| Compound | Space group | Theory | E$_{form}$ [eV per atom] |
|---|---|---|---|
| Fe5Ga3Ge2 | P4/mmm | r²SCAN | 0.08 |